Simulation summary

Within B2GP-PLYP-D3(BJ)//ωB97X-D3(BJ), gaseous TaCl4(NMe2) (name: tetrachloro(dimethylamido)tantalum) (remark: not checked against measurements) is found to have a VIE of 9.76 eV, an adiabatic ionisation potential (AIP) of 8.55 eV, an EA_vert of 1.56 eV, an adiabatic electron affinity (AEA) of 1.87 eV and a vertical detachment energy of the anion of 2.20 eV.
gaseous OsMe4 (name: tetramethylosmium) was studied in PBE0-D3(BJ)//ωB97X-D3(BJ) (remark: not checked against measurements), where its VIE equals 7.14 eV, its adiabatic ionisation potential (AIP) equals 7.04 eV, its adiabatic electron affinity (AEA) equals 0.10 eV and its vertical detachment energy of the anion equals 1.27 eV.
Within B2GP-PLYP-D3(BJ)//ωB97X-D3(BJ), gaseous Sn(iPr) (name: isopropyltin) (remark: not checked against measurements) is found to have a VIE of 6.59 eV, an adiabatic ionisation potential (AIP) of 6.55 eV, an EA_vert of 0.86 eV, an adiabatic electron affinity (AEA) of 0.97 eV and a vertical detachment energy of the anion of 0.97 eV.
Within ωB97M-V//ωB97X-D3(BJ), gaseous Mn(allyl)2 (name: bis(allyl)manganese) (remark: not checked against measurements; a ground state's spin is unsure) is found to have a VIE of 6.34 eV, an adiabatic ionisation energy to the rearranged cation of 5.96 eV, an adiabatic electron affinity (AEA) of 0.64 eV and a vertical detachment energy of the anion of 0.94 eV.
gaseous AlH(NiPr2) (name: (diisopropylamido)hydridoaluminium) was studied in PBE0-D3(BJ)//ωB97X-D3(BJ) (remark: not checked against measurements), where its VIE equals 7.22 eV, its adiabatic ionisation potential (AIP) equals 5.88 eV, its EA_vert equals 0.54 eV, its adiabatic electron affinity (AEA) equals 1.03 eV and its vertical detachment energy of the anion equals 1.31 eV.
Within B2GP-PLYP-D3(BJ)//ωB97X-D3(BJ), gaseous SnOCl (name: chlorooxotin) (remark: not checked against measurements) is found to have a VIE of 10.29 eV, an adiabatic ionisation energy to the rearranged cation of 8.66 eV, an EA_vert of 3.03 eV, an adiabatic electron affinity (AEA) of 3.41 eV and a vertical detachment energy of the anion of 3.81 eV.
Within PBE0-D3(BJ)//ωB97X-D3(BJ), gaseous FeCp(CO)2 (name: dicarbonyl(cyclopentadienyl)iron) (remark: not checked against measurements) is found to have a VIE of 7.39 eV.
Within r²SCAN-D4//ωB97X-D3(BJ), gaseous Al(OiPr)2 (name: diisopropoxoaluminium) (remark: not checked against measurements) is found to have a VIE of 7.85 eV, an adiabatic ionisation energy to the rearranged cation of 6.54 eV, an EA_vert of 0.93 eV, an adiabatic electron affinity (AEA) of 1.40 eV and a vertical detachment energy of the anion of 1.80 eV.
gaseous HfFCl3 (name: trichlorofluorohafnium) was studied in B2GP-PLYP-D3(BJ)//ωB97X-D3(BJ) (remark: not checked against measurements), where its VIE equals 11.92 eV, its adiabatic ionisation potential (AIP) equals 11.50 eV, its EA_vert equals 0.11 eV, its adiabatic electron affinity (AEA) equals 0.94 eV and its vertical detachment energy of the anion equals 2.29 eV.
gaseous AsI3 (name: arsenic triiodide) was studied in B2GP-PLYP-D3(BJ)//ωB97X-D3(BJ), where its VIE equals 8.95 eV.
Within CCSD(T)//ωB97X-D3(BJ), gaseous HfF3(NH3) (name: amminetrifluorohafnium) (remark: not checked against measurements) is found to have a VIE of 6.94 eV, an adiabatic ionisation potential (AIP) of 5.84 eV, an EA_vert of 0.67 eV, an adiabatic electron affinity (AEA) of 0.84 eV and a vertical detachment energy of the anion of 1.00 eV.
Within PBE0-D3(BJ)//ωB97X-D3(BJ), gaseous AlMe2(vinyl) (name: dimethyl(vinyl)aluminium) (remark: not checked against measurements) is found to have a VIE of 9.50 eV and an adiabatic ionisation potential (AIP) of 8.68 eV.